First-principles data

* As$_{2}$In$_{7}$PSb$_{4}$ in R3m: PET-OMAD-S (machine-learned potential) Hill-averaged shear modulus G$_{H}$ 20.47 GPa, aggregate Young's modulus Y (VRH) 53.50 GPa, elastic constant C$_{11}$ 77.13 GPa, elastic constant C$_{12}$ 31.79 GPa, elastic constant C$_{13}$ 28.46 GPa, elastic constant C$_{33}$ 84.34 GPa
* Zr3AlN in Cmcm, +1.5% uniaxial strain along [001]: HSEsol mean atomic volume 17.1 Å³ per atom
* ordered CuGe$_{0.5}$Sn$_{1.5}$O$_{3}$ in Cm: MACE-MPA-0 (machine-learned potential) Hill-averaged shear modulus G$_{H}$ 26.35 GPa, aggregate Young's modulus Y (VRH) 71.73 GPa, VRH Poisson's ratio 0.361, speed of sound (longitudinal, polycrystalline) 4.704 km/s, shear sound speed (polycrystalline) 2.193 km/s, Θ$_{D}$ (elastic) 289.0 K
* Al$_{2}$FeInRh$_{4}$ in P4/mmm: r²SCAN+rVV10 (remark: not the ground state) formation enthalpy -0.72 eV atom⁻¹
* C8H10FNO in P-1: evGW@r²SCAN calculated bandgap energy 6.45 eV
* NiRhTi$_{4}$ in P4/mmm, -3% equibiaxial strain in (001): PET-OMAD-S (machine-learned potential) strain energy E$_{s}$ 14.39 meV atom⁻¹, avg. in-plane stress (+ = tension) -4.794 GPa
* Y3Au2Mg3 in P-62m: DFT (PBEsol) formation enthalpy -0.50 eV atom⁻¹
* AlSb in R$\bar{3}$m, at p = 2 GPa: DFT (LDA) density of states within about 0.2 eV of the Fermi energy 0.501 states/eV per atom, mean magnitude of the group velocity on the Fermi surface 13.73 10⁵ m/s
* CuMg$_{3}$O$_{4}$ in R$\bar{3}$m: DFT (r2SCAN) density of states within about 0.2 eV of the Fermi energy 0.518 states/eV per atom, spin polarization P close to the Fermi level -100 %, largest local spin magnetic moment μ$_{spin}$ 0.645 μ_B
* Cu$_{2}$PbS$_{2}$Se in Cc: DFT (PBEsol) lowest zone-center optical phonon frequency (negative if imaginary) 36.22 1/cm
* Ca$_{2}$Nb$_{2}$O$_{7}$ in C2/m, -1% equibiaxial strain in (001): DFT (r2SCAN) d$_{max}$ from O to its first coordination shell 1.918 Å, strain component in the direction normal to (001) 1.247 %
* As$_{3}$B$_{2}$In$_{2}$P in Fmm2: DFT (PBEsol) mean atomic volume 19.4 Å³ per atom
* AlNi$_{9}$Sn$_{2}$ in P4/mmm: PBEsol+DMFT long-time d-shell moment in the paramagnet (maximum over sites) 0.191 μ_B, largest equal-time local magnetic moment of any d shell 1.018 μ_B, quasiparticle mass enhancement 1.634
* In$_{2}$Ni$_{12}$TaV in I4/mmm: DFT (r2SCAN) formation enthalpy -0.20 eV atom⁻¹
* GeMo$_{3}$Nb$_{3}$Si in R3: r²SCAN+rVV10 density of states within about 0.2 eV of the Fermi energy 0.359 states/eV per atom
* Fe$_{4}$MnPd$_{4}$Pt$_{3}$ in Pmmm, +1.5% shear, axes [100] and [010]: hybrid DFT (HSE06) (remark: not the ground state) calculated bandgap energy 0.00 eV
* Al$_{7}$CoCu$_{6}$ in P2/m: hybrid DFT (HSE06) density of states within about 0.4 eV of the Fermi energy 0.183 states/eV per atom
* CrCu$_{5}$ in Cm: DFT (PBEsol) density of states within about 0.4 eV of the Fermi energy 0.458 states/eV per atom, largest local spin magnetic moment μ$_{spin}$ 2.719 μ_B
* ordered Mg$_{0.6}$Hg$_{0.4}$Se in I$\bar{4}$m2: MACE-MPA-0 (machine-learned potential) Hill-averaged shear modulus G$_{H}$ 15.46 GPa, aggregate Young's modulus Y (VRH) 41.22 GPa, elastic constant C$_{11}$ 66.47 GPa, elastic constant C$_{12}$ 22.26 GPa, elastic constant C$_{13}$ 35.45 GPa, elastic constant C$_{33}$ 51.38 GPa
* Pt$_{7}$Rh$_{2}$ in Fmmm: DFT (PBEsol) mean atomic volume 14.7 Å³ per atom
* CuIrMo$_{4}$TaW in Pmm2, under biaxial strain of +3% in the (010) plane, other dimensions fixed: DFT (r2SCAN) (remark: doubtful) strain energy E$_{s}$ 50.07 meV atom⁻¹
* ordered Sr$_{0.5}$Ca$_{0.5}$PdAl$_{2}$Si in C2, -1.2% equibiaxial strain in (100): hybrid DFT (HSE06) mean atomic volume 18.8 Å³ per atom
* Er2CF2 in P-3m1, No. 164: PBEsol+SOC net magnetic moment μ 1.13 Bohr magnetons per atom
* FH$_{4}$K$_{5}$ in R$\bar{3}$m: TPSS mean atomic volume 22.2 Å³ per atom
* tetragonal O$_{3}$SnTi: SevenNet-l3i5+D3(BJ) (machine-learned potential) formation enthalpy -2.34 eV atom⁻¹
* As$_{3}$BiGa$_{4}$ in Amm2, Imm2-ordered: DFT (r2SCAN) density of states within about 0.4 eV of the Fermi energy 0.034 states/eV per atom, relative energy vs. Amm2 ordering 0.022 meV atom⁻¹
* CoGa$_{4}$IrSc$_{2}$ in Amm2: SevenNet-0 (machine-learned potential) bulk modulus 120 GPa
* Al$_{6}$As$_{7}$B in R3m: DFT (PBEsol) hole effective mass (harmonic mean over directions) 0.177 mₑ
* NbO$_{9}$Sr$_{4}$Ta in P3c1: PET-OMat-S (machine-learned potential) lowest zone-center optical phonon frequency (negative if imaginary) 51.12 1/cm
* dimorphite (As$_{4}$S$_{3}$), -0.5% equibiaxial strain in (001): HSE06+D3 calculated smallest valence-to-conduction band gap at the same k-point 2.963 eV, strain energy E$_{s}$ -0.013 meV atom⁻¹, avg. in-plane stress (+ = tension) -0.004 GPa
* CHfN$_{3}$Zr$_{3}$ in P4/mmm: PET-OMat-S (machine-learned potential) Hill-averaged shear modulus G$_{H}$ 150.4 GPa, aggregate Young's modulus Y (VRH) 372.8 GPa, elastic constant C$_{11}$ 495.1 GPa, elastic constant C$_{12}$ 109.8 GPa, elastic constant C$_{13}$ 109.0 GPa, elastic constant C$_{33}$ 498.1 GPa
* SnSr$_{2}$ in Pnma: MS2 hole effective mass (harmonic mean over directions) 0.296 mₑ